{"formula": "Ag1 Al1 S1 Se1", "sg": "Cc, no. 9", "xc": "PET-OMat-S (machine-learned potential)", "lowest optical phonon at the zone centre (negative if imaginary) [cm⁻¹]": 33.34}
{"formula": "PbMgS2", "sg": "R3m", "xc": "rev-vdW-DF2", "lowest optical phonon at the zone centre (negative if imaginary) [cm⁻¹]": 28.47}